First-principles data

At the r2SCAN+rVV10 level, SbSe2 (C2/m) shows a one-dimensional rms displacement of Sb atoms at 298 K of 0.142 Å and a one-dimensional rms displacement of Se atoms at 298 K of 0.127 Å.

According to r2SCAN, Ba5Os3O15Cl (P63cm) has a one-dimensional rms displacement of Ba atoms at 298 K of 0.099 Å, a one-dimensional rms displacement of Os atoms at 298 K of 0.085 Å, a one-dimensional rms displacement of Cl atoms at 298 K of 0.154 Å and a one-dimensional rms displacement of O atoms at 298 K of 0.120 Å.

According to r2SCAN, Na4BiIn3S8 (R-3m) has a one-dimensional rms displacement of Na atoms at 298 K of 0.135 Å, a one-dimensional rms displacement of Bi atoms at 298 K of 0.091 Å, a one-dimensional rms displacement of In atoms at 298 K of 0.097 Å and a one-dimensional rms displacement of S atoms at 298 K of 0.097 Å.

According to r2SCAN, lanthanum fluoroselenide (P6_3/mmc) has a one-dimensional rms displacement of La atoms at 298 K of 0.079 Å, a one-dimensional rms displacement of Se atoms at 298 K of 0.090 Å and a one-dimensional rms displacement of F atoms at 298 K of 0.098 Å.

According to r2SCAN+U, CoPtF6 (R-3) has a one-dimensional rms displacement of Co atoms at 298 K of 0.084 Å, a one-dimensional rms displacement of Pt atoms at 298 K of 0.075 Å and a one-dimensional rms displacement of F atoms at 298 K of 0.109 Å.

According to r2SCAN, Sr4GeN4 (C2/c) has a one-dimensional rms displacement of Sr atoms at 298 K of 0.091 Å, a one-dimensional rms displacement of Ge atoms at 298 K of 0.073 Å and a one-dimensional rms displacement of N atoms at 298 K of 0.098 Å.

At the r2SCAN level, CuZnF4 (C2/c) shows a one-dimensional rms displacement of Cu atoms at 298 K of 0.100 Å, a one-dimensional rms displacement of Zn atoms at 298 K of 0.097 Å and a one-dimensional rms displacement of F atoms at 298 K of 0.117 Å.

At the r2SCAN level, AgSi2BO6 (C2/c) shows a one-dimensional rms displacement of Ag atoms at 298 K of 0.139 Å, a one-dimensional rms displacement of Si atoms at 298 K of 0.066 Å, a one-dimensional rms displacement of B atoms at 298 K of 0.076 Å and a one-dimensional rms displacement of O atoms at 298 K of 0.096 Å.

According to r2SCAN+U, inverse spinel nickel gallium oxide (Imma) has a one-dimensional rms displacement of Ni atoms at 298 K of 0.060 Å, a one-dimensional rms displacement of Ga atoms at 298 K of 0.059 Å and a one-dimensional rms displacement of O atoms at 298 K of 0.066 Å.

At the r2SCAN level, α-beryllium monoxide shows a one-dimensional rms displacement of Be atoms at 298 K of 0.063 Å and a one-dimensional rms displacement of O atoms at 298 K of 0.055 Å.

At the r2SCAN level, rubidium calcium fluorocarbonate (P-62m) shows a one-dimensional rms displacement of Rb atoms at 298 K of 0.132 Å, a one-dimensional rms displacement of Ca atoms at 298 K of 0.090 Å, a one-dimensional rms displacement of C atoms at 298 K of 0.103 Å, a one-dimensional rms displacement of O atoms at 298 K of 0.150 Å and a one-dimensional rms displacement of F atoms at 298 K of 0.182 Å.

At the r2SCAN level, CaY2ZrO6 (R3) shows a one-dimensional rms displacement of Ca atoms at 298 K of 0.076 Å, a one-dimensional rms displacement of Y atoms at 298 K of 0.068 Å, a one-dimensional rms displacement of Zr atoms at 298 K of 0.063 Å and a one-dimensional rms displacement of O atoms at 298 K of 0.080 Å.